Calculated properties

We ran DFT-PBE on FeSn2 [Fmmm] and found that its a-axis length is 5.331 angstrom, its lattice parameter b is 9.269 angstrom, its length of lattice vector c is 9.290 angstrom, its D$_{calc}$ is 8.487 g/cm³ and its mean nearest-neighbour distance is 2.753 angstrom.